monoclinic SrAl₄O₇ (strontium dialuminate) (C2/c, #15) by r2SCAN => a-axis CTE at 300 K 2.2 ×10⁻⁶ K⁻¹, axial thermal expansivity (1/b)(db/dT) at 300 K 4.3 ×10⁻⁶ K⁻¹, α_c(300 K) 3.0 ×10⁻⁶ K⁻¹
tetragonal Hf₃Ge₂ (P4/mbm, #127) by r2SCAN => a-axis CTE at 300 K 7.9 ×10⁻⁶ K⁻¹, axial thermal expansivity (1/b)(db/dT) at 300 K 7.9 ×10⁻⁶ K⁻¹, α_c(300 K) 8.4 ×10⁻⁶ K⁻¹
tetragonal Ba₄Hf₃O₁₀ (I4/mmm, #139) by r2SCAN => a-axis CTE at 300 K 6.2 ×10⁻⁶ K⁻¹, axial thermal expansivity (1/b)(db/dT) at 300 K 6.2 ×10⁻⁶ K⁻¹, α_c(300 K) 9.5 ×10⁻⁶ K⁻¹
orthorhombic indium orthovanadate by r2SCAN => a-axis CTE at 300 K 2.4 ×10⁻⁶ K⁻¹, axial thermal expansivity (1/b)(db/dT) at 300 K 4.2 ×10⁻⁶ K⁻¹, α_c(300 K) 7.7 ×10⁻⁶ K⁻¹
α-dimagnesium tricarbide by r2SCAN => a-axis CTE at 300 K 3.3 ×10⁻⁶ K⁻¹, axial thermal expansivity (1/b)(db/dT) at 300 K 10.7 ×10⁻⁶ K⁻¹, α_c(300 K) 9.8 ×10⁻⁶ K⁻¹
orthorhombic Cd₂ZnSe₃ (Imm2, #44) by r²SCAN+rVV10 => a-axis CTE at 300 K 5.4 ×10⁻⁶ K⁻¹, axial thermal expansivity (1/b)(db/dT) at 300 K 4.2 ×10⁻⁶ K⁻¹, α_c(300 K) 5.1 ×10⁻⁶ K⁻¹
orthorhombic ScFe₆Ga₆ (Immm, #71) by r2SCAN => a-axis CTE at 300 K 13.6 ×10⁻⁶ K⁻¹, axial thermal expansivity (1/b)(db/dT) at 300 K 13.4 ×10⁻⁶ K⁻¹, α_c(300 K) 13.3 ×10⁻⁶ K⁻¹
tetragonal TbMn₂Si₂ (I4/mmm, #139) by r2SCAN => a-axis CTE at 300 K 13.4 ×10⁻⁶ K⁻¹, axial thermal expansivity (1/b)(db/dT) at 300 K 13.4 ×10⁻⁶ K⁻¹, α_c(300 K) 8.8 ×10⁻⁶ K⁻¹
CaC2O2N2 (R3c) by r2SCAN => a-axis CTE at 300 K 3.1 ×10⁻⁶ K⁻¹, axial thermal expansivity (1/b)(db/dT) at 300 K 3.1 ×10⁻⁶ K⁻¹, α_c(300 K) 35.0 ×10⁻⁶ K⁻¹
tetragonal Ta₃B₂ (P4/mbm, #127) by r2SCAN => a-axis CTE at 300 K 5.2 ×10⁻⁶ K⁻¹, axial thermal expansivity (1/b)(db/dT) at 300 K 5.2 ×10⁻⁶ K⁻¹, α_c(300 K) 4.6 ×10⁻⁶ K⁻¹
Mg3CdO4 (Pmn21) by r2SCAN => a-axis CTE at 300 K 7.1 ×10⁻⁶ K⁻¹, axial thermal expansivity (1/b)(db/dT) at 300 K 6.1 ×10⁻⁶ K⁻¹, α_c(300 K) 1.7 ×10⁻⁶ K⁻¹
orthorhombic La₃Pt₄Zn₄ (Immm, #71) by r2SCAN => a-axis CTE at 300 K 13.4 ×10⁻⁶ K⁻¹, axial thermal expansivity (1/b)(db/dT) at 300 K 15.7 ×10⁻⁶ K⁻¹, α_c(300 K) 10.0 ×10⁻⁶ K⁻¹
Gd2Mo2O7 (I41/a) by r²SCAN+U => a-axis CTE at 300 K 8.3 ×10⁻⁶ K⁻¹, axial thermal expansivity (1/b)(db/dT) at 300 K 8.3 ×10⁻⁶ K⁻¹, α_c(300 K) 10.9 ×10⁻⁶ K⁻¹
3R beta-copper thiocyanate by r2SCAN => a-axis CTE at 300 K 23.0 ×10⁻⁶ K⁻¹, axial thermal expansivity (1/b)(db/dT) at 300 K 23.0 ×10⁻⁶ K⁻¹, α_c(300 K) -5.8 ×10⁻⁶ K⁻¹
tetragonal SrRu₂P₂ (I4/mmm, #139) by r2SCAN => a-axis CTE at 300 K 4.0 ×10⁻⁶ K⁻¹, axial thermal expansivity (1/b)(db/dT) at 300 K 4.0 ×10⁻⁶ K⁻¹, α_c(300 K) 20.0 ×10⁻⁶ K⁻¹
hexagonal Ti₅Ge₃ (P6₃/mcm, #193) by r2SCAN => a-axis CTE at 300 K 5.7 ×10⁻⁶ K⁻¹, axial thermal expansivity (1/b)(db/dT) at 300 K 5.7 ×10⁻⁶ K⁻¹, α_c(300 K) 14.5 ×10⁻⁶ K⁻¹
monoclinic Y₂Al₃Si₂ (C2/m, #12) by r2SCAN => a-axis CTE at 300 K 13.9 ×10⁻⁶ K⁻¹, axial thermal expansivity (1/b)(db/dT) at 300 K 10.3 ×10⁻⁶ K⁻¹, α_c(300 K) 12.9 ×10⁻⁶ K⁻¹
hexagonal Nb₃Se₄ (P6₃/m, #176) by r2SCAN => a-axis CTE at 300 K 8.7 ×10⁻⁶ K⁻¹, axial thermal expansivity (1/b)(db/dT) at 300 K 8.7 ×10⁻⁶ K⁻¹, α_c(300 K) 10.4 ×10⁻⁶ K⁻¹
Zr5Ge3 (P63/mcm) by r2SCAN => a-axis CTE at 300 K 5.3 ×10⁻⁶ K⁻¹, axial thermal expansivity (1/b)(db/dT) at 300 K 5.3 ×10⁻⁶ K⁻¹, α_c(300 K) 12.8 ×10⁻⁶ K⁻¹
γ-Nb₄N₃ by r2SCAN => a-axis CTE at 300 K 6.0 ×10⁻⁶ K⁻¹, axial thermal expansivity (1/b)(db/dT) at 300 K 6.0 ×10⁻⁶ K⁻¹, α_c(300 K) 8.9 ×10⁻⁶ K⁻¹
tri-α-PbO2-type zinc tantalate by r2SCAN => a-axis CTE at 300 K 6.0 ×10⁻⁶ K⁻¹, axial thermal expansivity (1/b)(db/dT) at 300 K 4.9 ×10⁻⁶ K⁻¹, α_c(300 K) 7.3 ×10⁻⁶ K⁻¹
La4CuO7 (C2/m) by r2SCAN => a-axis CTE at 300 K 9.2 ×10⁻⁶ K⁻¹, axial thermal expansivity (1/b)(db/dT) at 300 K 10.1 ×10⁻⁶ K⁻¹, α_c(300 K) 16.0 ×10⁻⁶ K⁻¹
CuAu-ordered copper indium disulfide (P-4m2, #115) by r2SCAN => a-axis CTE at 300 K 9.0 ×10⁻⁶ K⁻¹, axial thermal expansivity (1/b)(db/dT) at 300 K 9.0 ×10⁻⁶ K⁻¹, α_c(300 K) 9.0 ×10⁻⁶ K⁻¹
orthorhombic gadolinium orthoaluminate by r2SCAN => a-axis CTE at 300 K 2.1 ×10⁻⁶ K⁻¹, axial thermal expansivity (1/b)(db/dT) at 300 K 8.9 ×10⁻⁶ K⁻¹, α_c(300 K) 8.9 ×10⁻⁶ K⁻¹
orthorhombic Gd₂TiO₅ by r2SCAN => a-axis CTE at 300 K 8.1 ×10⁻⁶ K⁻¹, axial thermal expansivity (1/b)(db/dT) at 300 K 11.0 ×10⁻⁶ K⁻¹, α_c(300 K) 3.1 ×10⁻⁶ K⁻¹
orthorhombic Ti₃Sn by r2SCAN => a-axis CTE at 300 K 17.7 ×10⁻⁶ K⁻¹, axial thermal expansivity (1/b)(db/dT) at 300 K 1.1 ×10⁻⁶ K⁻¹, α_c(300 K) 11.2 ×10⁻⁶ K⁻¹
calcite-type InBO3 (R-3c) by r2SCAN => a-axis CTE at 300 K 1.2 ×10⁻⁶ K⁻¹, axial thermal expansivity (1/b)(db/dT) at 300 K 1.2 ×10⁻⁶ K⁻¹, α_c(300 K) 12.3 ×10⁻⁶ K⁻¹
ScTe (P63/mmc) by r2SCAN => a-axis CTE at 300 K 13.5 ×10⁻⁶ K⁻¹, axial thermal expansivity (1/b)(db/dT) at 300 K 13.5 ×10⁻⁶ K⁻¹, α_c(300 K) 15.2 ×10⁻⁶ K⁻¹
Zr2Cu (I4/mmm) by r2SCAN => a-axis CTE at 300 K 10.8 ×10⁻⁶ K⁻¹, axial thermal expansivity (1/b)(db/dT) at 300 K 10.8 ×10⁻⁶ K⁻¹, α_c(300 K) 4.7 ×10⁻⁶ K⁻¹
tetragonal Cd₅TeS₄ (I-4m2, #119) by r²SCAN+rVV10 => a-axis CTE at 300 K 3.2 ×10⁻⁶ K⁻¹, axial thermal expansivity (1/b)(db/dT) at 300 K 3.2 ×10⁻⁶ K⁻¹, α_c(300 K) 2.5 ×10⁻⁶ K⁻¹
tetragonal AgCd₂AlS₄ (I-42m, #121) by r2SCAN => a-axis CTE at 300 K 8.8 ×10⁻⁶ K⁻¹, axial thermal expansivity (1/b)(db/dT) at 300 K 8.8 ×10⁻⁶ K⁻¹, α_c(300 K) -1.5 ×10⁻⁶ K⁻¹
rhombohedral BaSrO₂ (R-3m, #166) by r2SCAN => a-axis CTE at 300 K 14.2 ×10⁻⁶ K⁻¹, axial thermal expansivity (1/b)(db/dT) at 300 K 14.2 ×10⁻⁶ K⁻¹, α_c(300 K) 13.1 ×10⁻⁶ K⁻¹